| Formula | Case | Method | Remark | Adsorbate-induced VL shift vs. the surface before adsorption [eV] |
|---|---|---|---|---|
| bare Si(100) p(2×2) surface with tilted dimers | intact adsorbed HfCp(NMe2)3, coverage 0.85 per nm² | r2SCAN on r2SCAN+rVV10 geometries | partly dissociated, with a bond stretched by over 18% | -1.69 |
| OH-terminated α-cristobalite SiO2(101) bearing 4.9 single Si–OH groups per square nanometer | adsorbed product of the step O-H* + GaMe3 → O-GaMe2* + CH4, coverage 0.61 per nm² | r2SCAN on r2SCAN+rVV10 geometries | the product may have lower forms | -0.13 |
| β-Si3N4(0001) with 6.0 NH2 and 6.0 NH per nm² | intact adsorbed Hf(OMe)4, coverage 0.67 per nm² | r2SCAN on r2SCAN+rVV10 geometries | - | 0.22 |
| hydroxylated (0001) surface of α-Al2O3 with a bridging OH density of 15.3 nm⁻² | intact adsorbed CH2, coverage 0.73 per nm² | r2SCAN on r2SCAN+rVV10 geometries | at best metastable, as a reacted form is lower | 0.43 |
| (-111)-oriented monoclinic HfO2 after surface hydroxylation (2.3 × 10¹⁴ terminal and 2.3 × 10¹⁴ bridging OH groups/cm²) | intact adsorbed HfI4, coverage 0.76 per nm² | r2SCAN on r2SCAN+rVV10 geometries | at best metastable, as a reacted form is lower; a bond of the surface opens | 0.38 |
| monoclinic ZrO2(-111) hydroxylated to 4.5 bridged OH groups/nm² | reacted HF (split into F (on Zr) and H (on O)), coverage 0.75 per nm² | r2SCAN on r2SCAN+rVV10 geometries | other products may be lower | 0.09 |
| 4H-SiC(0001) with a full monolayer of hydrogen atop the surface silicon atoms | adsorbed product of the step Si-H* + Hf(NMe2)4 → Si-Hf(NMe2)3* + HNMe2, coverage 1.02 per nm² | r2SCAN on r2SCAN+rVV10 geometries | the product may have lower forms | -1.08 |